Formula; Space group; System; Theory; Result
B1 scandium nitride; -; Ga-on-Sc substitution, site fraction 1/16; PBE; "lattice constant a 4.500 Å; mean distance from the doped site to its 6 nearest neighbours 2.244 Å; change in volume per atom -0.720 %"
HfNiSi2; Pmn21, #31; Al-on-Ni substitution, 25% Al-doped; PBEsol; "lattice constant a 3.815 Å; lattice constant b 5.725 Å; lattice constant c 5.372 Å; mean distance from the doped site to its 7 nearest neighbours 2.602 Å; change in volume per atom 5.513 %"
TiSnS3Se; P3m1, #156; -; PBE+D3(BJ); "lattice constant a 3.557 Å; lattice constant c 11.66 Å"
MoReS3Te; P3m1, #156; Sb-on-Te substitution, site fraction 1/4; PBE+D3(BJ); "lattice constant a 3.185 Å; lattice constant c 12.62 Å; mean distance from the doped site to its 3 nearest neighbours 2.797 Å; change in volume per atom 0.046 %"
Sr3In; Fm-3m; -; PBE; "lattice constant a 8.663 Å; density 3.859 g/cm³; mean distance to the nearest neighbour 3.751 Å; mean distance from Sr to its 8 nearest neighbours 3.751 Å"
ScNbB2; Pmn21, #31; N-on-B substitution (site 1 of 2), site fraction 1/16; PBE; "lattice constant a 3.180 Å; lattice constant b 6.432 Å; lattice constant c 4.750 Å; mean distance from the doped site to its 2 nearest neighbours 1.934 Å; change in volume per atom -0.718 %"
Sn3Te2; P21/m, #11; -; PBE; "lattice constant a 8.757 Å; lattice constant b 4.031 Å; lattice constant c 9.700 Å; density 6.090 g/cm³; mean distance to the nearest neighbour 3.094 Å; β of the conventional cell 103.2 °"
Hf4CN2; I-4m2, #119; -; r2SCAN; "lattice constant a 4.548 Å; lattice constant c 9.174 Å"
Al3NO3; R-3m, #166; C-on-N substitution, site fraction 1/4; PBE; "lattice constant a 5.685 Å; lattice constant c 14.27 Å; mean distance from the doped site to its 4 nearest neighbours 1.974 Å; change in volume per atom 1.359 %"
Cd2SeTe; P3m1; As substituting for Te, 1 in 9; PBEsol; "lattice constant a 4.410 Å; lattice constant c 7.300 Å; mean distance from the doped site to its 4 nearest neighbours 2.572 Å; change in volume per atom -1.394 %"
Ga2NbSbO8; Cm; Sn substituting for Ga (site 2 of 2), 1 in 8; r2SCAN; "lattice constant a 12.52 Å; lattice constant b 3.840 Å; lattice constant c 6.658 Å; mean distance from the doped site to its 6 nearest neighbours 2.055 Å; change in volume per atom 2.368 %"
Li2AgBr3; C2/m; -; PBE; "lattice constant a 6.929 Å; lattice constant b 11.99 Å; lattice constant c 6.921 Å; density 4.434 g/cm³; mean distance to the nearest neighbour 2.781 Å; β of the conventional cell 109.6 °"